Calculated properties

| crystal | symmetry | system | theory | result |
|---|---|---|---|---|
| Ti2NbPd9 | P4/mmm | neutral Pd vacancy (site 4 of 4), 48-atom cell | MS-B86bl | density of electronic states g(E) within roughly 0.4 eV on either side of the Fermi level 0.937 states/eV per atom |
| TaMo3Se8 | P-6m2 | Br substituting for Se (site 4 of 4), 1 in 24 | r²SCAN+D3(BJ) | ΔE_sub 1.00 eV |